compound, symmetry, case, theory, remark, result, measured
Sc₂MgGeO₆, R3, "neutral Mg-on-Sc antisite (Mg_Sc) (site 1 of 2), 40-atom simulation cell", MS2, -, total spin magnetic moment of the cell 1 μ_B; largest atomic spin magnetic moment 0.128 μ_B, -
GaMn₂Ge(110) slab, I4mm, 7.7 Å thick film, HSE06 hybrid DFT, -, net spin moment 1.92 Bohr magnetons per atom, -
Cu₄PtPd₃, Im3̄m, -, HSE06 hybrid DFT, "doubtful: the average over energy may be far from the value at the Fermi level itself, and can even change the other way", DOS within ~0.4 eV of EF 0.615 states/eV per atom, -
Ga₄Pd₄Y₃, C2/m, "neutral missing Pd atom (V_Pd) (6-fold site), 33-atom host supercell, chemical potentials taken from the elemental phases", r2SCAN meta-GGA, -, energy of formation 2.09 eV, -
reidite (zirconium silicate), -, -, r2SCAN meta-GGA, -, calculated largest eigenvalue gap in the neighborhood of the Fermi level 4.750 eV; calculated occupied-unoccupied gap 4.750 eV, ZrSiO4 (amorphous): band gap 6.0 eV
Au3Al3SeS5, Cm, -, r2SCAN+SOC, doubtful, direction-averaged hole mass mh (harmonic mean) 0.638 m_0, -
GaIn₇Te₂Se₆, Pm, "neutral missing Se atom (V_Se) (site 3 of 6), 32-atom simulation cell", HISS, -, calculated largest eigenvalue gap in the neighborhood of the Fermi level 0.918 eV; calculated occupied-unoccupied gap 0.918 eV, -
SnRuSe, -, "(010) slab, ca. 9 Å thick, in the ordered crystal's own setting, outermost Se sites occupied by S", DFT (PBEsol), -, E_vac − EF 4.51 eV, -
Ru₃Nb₂Y, P4/mmm, "neutral Ru-on-Nb antisite (Ru_Nb), 24-atom simulation cell", MS-B86bl, -, DOS within ~0.4 eV of EF 0.821 states/eV per atom, -
Hf12TiAl3, P4/mmm, "neutral Hf interstitial, 32-atom cell, from the pure elements", PET-MAD-S 1.6 (machine-learned potential), -, energy of formation 2.95 eV, -
TiW, Pmmn, "neutral Ti vacancy (next to 8 Ti and 6 W), 32-atom cell", r2SCAN meta-GGA, -, average outward relaxation of the first-neighbor shell around the defect -0.111 angstrom; maximum change in position of a host atom 0.778 angstrom, -
TiGdO₃(001) slab, Pnma, 5.3 Å thick film, r2SCAN meta-GGA, "doubtful: the cells may be in different spin or electronic states, so their differences needn't come from the stated change", net spin moment 1.58 Bohr magnetons per atom, -
Sn₂Si₉C, P3m1, "Co-for-Si substitution (Co_Si) (site 6 of 9), on 1 of 27 sublattice sites", HSE06 hybrid DFT, -, DOS within ~0.4 eV of EF 0.149 states/eV per atom, -
CuAl2-type In₂Cu, I4/mcm, -, PET-MAD-S 1.6 (machine-learned potential), -, stiffness matrix element C44 11.59 GPa; Poisson's ratio νH in the Hill approximation 0.377; longitudinal sound velocity vl (polycrystalline) 3.311 km s⁻¹; polycrystalline shear wave velocity 1.473 km s⁻¹; elastic Debye temperature θD 184.2 K, -
Na₃KCs₂I₆, Cm, -, MACE-MPA-0 (machine-learned potential), -, V/N 44.1 A^3/atom, -
Sn₂Pt₂NbSc, Pmn2₁, -, rev-vdW-DF2, doubtful: it includes the strain energy of another functional's geometry, heat of formation -0.74 eV per atom, -